Computed values

r²SCAN gives the neutral N self-interstitial in tetragonal C<sub>2</sub>N<sub>2</sub>Nb<sub>3</sub>Ti (No. 139) (32-atom host supercell, chemical potentials taken from the elemental phases) a formation enthalpy of 3.32 eV.
MACE-MPA-0 (machine-learned potential) predicts that a neutral vacancy on the Se sublattice (site 1 of 4) in monoclinic Cd<sub>3</sub>Se<sub>4</sub>Zn (No. 6) (32-atom host supercell, chemical potentials taken from the elemental phases) has a formation enthalpy of 2.62 eV.
HSE06 predicts that a neutral vacancy on the Mo sublattice in tetragonal Mo<sub>2</sub>PtTi (No. 131) (32-atom host supercell, chemical potentials taken from the elemental phases) (remark: doubtful: it includes the strain energy of another functional's geometry) has a formation enthalpy of 2.36 eV.
PBEsol predicts that the neutral Hf self-interstitial in rhombohedral Ga<sub>6</sub>HfPt (No. 166) (32-atom host supercell, chemical potentials taken from the elemental phases) has a formation enthalpy of -0.15 eV.
BEEF-vdW predicts that a neutral vacancy on the Se sublattice (site 4 of 5) in monoclinic BiSbSe<sub>5</sub>Sn<sub>2</sub> (No. 8) (36-atom host supercell, chemical potentials taken from the elemental phases) (remark: doubtful: it includes the strain energy of another functional's geometry) has a formation enthalpy of 1.50 eV.
r²SCAN gives a neutral Sn antisite on the Cu site (site 2 of 6) in orthorhombic Cu<sub>11</sub>NiSn<sub>4</sub> (No. 25) (32-atom host supercell, chemical potentials taken from the elemental phases) (remark: doubtful) a formation enthalpy of 1.44 eV.
MACE-MPA-0 (machine-learned potential) gives a neutral Mn antisite on the Ni site in tetragonal FeMn<sub>5</sub>Ni<sub>4</sub> (No. 83) (30-atom host supercell, chemical potentials taken from the elemental phases) a formation enthalpy of 0.42 eV.
HSE06 gives a neutral vacancy on the P sublattice (site 4 of 8) in monoclinic AlGa<sub>7</sub>P<sub>8</sub> (No. 8) (32-atom host supercell, chemical potentials taken from the elemental phases) (remark: doubtful: it includes the strain energy of another functional's geometry) a formation enthalpy of 2.76 eV.
PET-MAD-S 1.6 (machine-learned potential) gives a neutral Ge antisite on the Rh site (site 1 of 3) in tetragonal Ge<sub>3</sub>La<sub>2</sub>Rh<sub>4</sub>Si (No. 115) (40-atom host supercell, chemical potentials taken from the elemental phases) a formation enthalpy of 1.70 eV.
AM05 predicts that a neutral In vacancy (site 4 of 4) in In4Ga2AlP7 (R3m) (42-atom cell, from the pure elements) (remark: doubtful: it includes the strain energy of another functional's geometry) has a formation enthalpy of 3.86 eV.
PET-OMat-S (machine-learned potential) predicts that the neutral Cr self-interstitial in cubic CrH<sub>6</sub>K<sub>3</sub> (No. 225) (40-atom host supercell, chemical potentials taken from the elemental phases) has a formation enthalpy of 3.14 eV.
SOGGA gives a neutral vacancy on the W sublattice (site 4 of 4) in monoclinic MoN<sub>8</sub>W<sub>7</sub> (No. 3) (32-atom host supercell, chemical potentials taken from the elemental phases) (remark: doubtful: it includes the strain energy of another functional's geometry) a formation enthalpy of -1.79 eV.